Simulation summary

Task: estimate the r2SCAN meta-GGA result for NiRu3Rh2 (P-1).
Answer: electrons per atom (filled shells, Ni 3d) 8.7, band centre from the Fermi level (filled shells, Ni 3d) -2.05 eV, electrons per atom (filled shells, Ru 4d) 7.2, band centre from the Fermi level (filled shells, Ru 4d) -3.28 eV, electrons per atom (filled shells, Rh 4d) 8.1 and band centre from the Fermi level (filled shells, Rh 4d) -3.50 eV

Task: estimate the r2SCAN meta-GGA result for ordered Cd0.5Zn0.5Se0.5S0.5 (P3m1).
Answer: electrons per atom (filled shells, Cd 4d) 10, band centre from the valence band top (filled shells, Cd 4d) -7.80 eV, electrons per atom (filled shells, Zn 3d) 10, band centre from the valence band top (filled shells, Zn 3d) -6.18 eV, electrons per atom (filled shells, Se 4p) 5.2 and band centre from the valence band top (filled shells, Se 4p) -2.17 eV

Task: estimate the r2SCAN meta-GGA result for MoCo2Zn2 (Cmmm).
Answer: electrons per atom (filled shells, Mo 4d) 5.4, band centre from the Fermi level (filled shells, Mo 4d) -2.89 eV, electrons per atom (filled shells, Co 3d) 7.8, band centre from the Fermi level (filled shells, Co 3d) -2.32 eV, electrons per atom (filled shells, Zn 3d) 10 and band centre from the Fermi level (filled shells, Zn 3d) -7.41 eV

Task: estimate the r2SCAN meta-GGA result for LiScGe (P-62m).
Answer: electrons per atom (filled shells, Sc 3d) 1.8, band centre from the Fermi level (filled shells, Sc 3d) -1.80 eV, electrons per atom (filled shells, Ge 4s) 1.5, band centre from the Fermi level (filled shells, Ge 4s) -8.36 eV, electrons per atom (filled shells, Ge 4p) 3.7 and band centre from the Fermi level (filled shells, Ge 4p) -2.05 eV

Task: estimate the r2SCAN meta-GGA result for La2Mg3Ru2 (C2/m).
Answer: electrons per atom (filled shells, La 5d) 2.4, band centre from the Fermi level (filled shells, La 5d) -1.90 eV, electrons per atom (filled shells, La 4f) 0.2, band centre from the Fermi level (filled shells, La 4f) -1.41 eV, electrons per atom (filled shells, Ru 4d) 7.6 and band centre from the Fermi level (filled shells, Ru 4d) -1.93 eV

Q: What does r2SCAN+rVV10 give for KPdCl3 (C2/m)?
A: The electrons per atom (filled shells, K 3p) is 6.0, the band centre from the valence band top (filled shells, K 3p) is -12.21 eV, the electrons per atom (filled shells, Pd 4d) is 8.8, the band centre from the valence band top (filled shells, Pd 4d) is -1.57 eV, the electrons per atom (filled shells, Cl 3p) is 5.5 and the band centre from the valence band top (filled shells, Cl 3p) is -2.49 eV.

Q: What does r2SCAN+rVV10 give for RbScGeCl6 (P312)?
A: The electrons per atom (filled shells, Rb 4p) is 6.0, the band centre from the valence band top (filled shells, Rb 4p) is -9.35 eV, the electrons per atom (filled shells, Sc 3d) is 1.5, the electrons per atom (filled shells, Ge 4s) is 2.0, the band centre from the valence band top (filled shells, Ge 4s) is -5.32 eV and the electrons per atom (filled shells, Ge 4p) is 1.5.

Q: What does r2SCAN meta-GGA give for Hf2MnRh (P4/mmm)?
A: The electrons per atom (filled shells, Hf 5d) is 3.0, the band centre from the Fermi level (filled shells, Hf 5d) is -2.52 eV, the electrons per atom (filled shells, Mn 3d) is 6.0, the band centre from the Fermi level (filled shells, Mn 3d) is -1.09 eV, the electrons per atom (filled shells, Rh 4d) is 8.2 and the band centre from the Fermi level (filled shells, Rh 4d) is -3.52 eV.

Q: What does r2SCAN meta-GGA give for KEuO2 (P6_3/mmc)?
A: The electrons per atom (filled shells, K 3p) is 5.9, the band centre from the valence band top (filled shells, K 3p) is -13.57 eV, the electrons per atom (filled shells, Eu 5d) is 1.2, the band centre from the valence band top (filled shells, Eu 5d) is -2.73 eV, the electrons per atom (filled shells, Eu 4f) is 6.2 and the band centre from the valence band top (filled shells, Eu 4f) is -1.18 eV.

Q: What does r2SCAN meta-GGA give for LaPdSi (P2_1/c)?
A: The electrons per atom (filled shells, Si 3p) is 2.9 and the band centre from the Fermi level (filled shells, Si 3p) is -2.58 eV.

Task: estimate the r2SCAN meta-GGA result for Hf3Rh4As4 (Pm).
Answer: electrons per atom (filled shells, As 4p) 3.6 and band centre from the Fermi level (filled shells, As 4p) -4.47 eV

Task: estimate the r2SCAN meta-GGA result for Mn3FeSe6 (R3).
Answer: electrons per atom (filled shells, Mn 3d) 5.3, band centre from the Fermi level (filled shells, Mn 3d) -3.43 eV, electrons per atom (filled shells, Fe 3d) 6.2, band centre from the Fermi level (filled shells, Fe 3d) -3.99 eV, electrons per atom (filled shells, Se 4p) 4.7 and band centre from the Fermi level (filled shells, Se 4p) -3.11 eV

Task: estimate the r2SCAN meta-GGA result for Rh4AgZnGa2 (P4/mmm).
Answer: electrons per atom (filled shells, Ga 4s) 1.2, band centre from the Fermi level (filled shells, Ga 4s) -7.02 eV, electrons per atom (filled shells, Ga 4p) 2.2 and band centre from the Fermi level (filled shells, Ga 4p) -3.70 eV

Q: What does r2SCAN+rVV10 give for RbUH2Br8 (P-1)?
A: The electrons per atom (filled shells, Rb 4p) is 6.0, the band centre from the valence band top (filled shells, Rb 4p) is -9.77 eV, the electrons per atom (filled shells, U 6d) is 2.5, the electrons per atom (filled shells, U 5f) is 2.8, the band centre from the valence band top (filled shells, U 5f) is -0.88 eV and the electrons per atom (filled shells, H 1s) is 0.5.

Task: estimate the r2SCAN meta-GGA result for V2MoMn (Fm-3m).
Answer: electrons per atom (filled shells, V 3d) 3.9, band centre from the Fermi level (filled shells, V 3d) -1.72 eV, electrons per atom (filled shells, Mo 4d) 5.6, band centre from the Fermi level (filled shells, Mo 4d) -2.13 eV, electrons per atom (filled shells, Mn 3d) 5.7 and band centre from the Fermi level (filled shells, Mn 3d) -2.27 eV

Q: What does r2SCAN meta-GGA give for Sm3Rh4Ge13 (Pm-3n)?
A: The electrons per atom (filled shells, Ge 4p) is 2.5 and the band centre from the Fermi level (filled shells, Ge 4p) is -3.44 eV.